Calculated properties

cubic Hg<sub>4</sub>Po<sub>3</sub>Te (space group Pm-3m) by r²SCAN → bulk modulus B<sub>0</sub> 50 GPa
tetragonal BeCd<sub>3</sub>Te<sub>4</sub> (space group I-42m) by r²SCAN → bulk modulus B<sub>0</sub> 45 GPa
tetragonal CuBS<sub>2</sub> (space group I-42d) by PBEsol → bulk modulus B<sub>0</sub> 128 GPa
rhombohedral BaLaTe<sub>2</sub> (space group R-3m) by PBEsol → bulk modulus B<sub>0</sub> 45 GPa
monoclinic Sn<sub>3</sub>Ge<sub>2</sub> (space group Cm) by PET-MAD-S 1.6 (machine-learned potential) → bulk modulus B<sub>0</sub> 56 GPa
tetragonal NaAg<sub>2</sub>PS<sub>4</sub> (space group I-42m) by PET-OMat-S (machine-learned potential) → bulk modulus B<sub>0</sub> 42 GPa
trigonal Ru<sub>3</sub>Rh<sub>2</sub>Co<sub>7</sub> (space group P3m1) by r²SCAN (remark: doubtful) → bulk modulus B<sub>0</sub> 244 GPa
hexagonal Zr<sub>6</sub>VGa<sub>2</sub> (space group P-62m) by PBEsol → bulk modulus B<sub>0</sub> 111 GPa
Ca2ZrSnP2N2 (space group P2/m) by MACE-MPA-0 (machine-learned potential) → bulk modulus B<sub>0</sub> 93 GPa
orthorhombic Hf<sub>2</sub>TiPt<sub>2</sub>NiAl<sub>3</sub> (space group Amm2) by r²SCAN → bulk modulus B<sub>0</sub> 168 GPa
orthorhombic YLuNi<sub>2</sub>In<sub>4</sub> (space group Amm2) by r²SCAN → bulk modulus B<sub>0</sub> 92 GPa
tetragonal Co<sub>4</sub>Ni<sub>6</sub>CuRu (space group I4/mmm) by SevenNet-0 (machine-learned potential) → bulk modulus B<sub>0</sub> 225 GPa
cubic TiTaMoRh (space group F-43m) by PET-OMAD-S (machine-learned potential) → bulk modulus B<sub>0</sub> 207 GPa
trigonal SrPb<sub>2</sub>Te<sub>3</sub> (space group P-3m1) by SOGGA → bulk modulus B<sub>0</sub> 43 GPa
monoclinic Cu<sub>2</sub>Ag<sub>2</sub>TiTe<sub>4</sub> (space group C2) by PET-OMat-S (machine-learned potential) → bulk modulus B<sub>0</sub> 42 GPa
tetragonal Sc<sub>2</sub>MoSi<sub>2</sub> (space group P4/mbm) by PBEsol → bulk modulus B<sub>0</sub> 135 GPa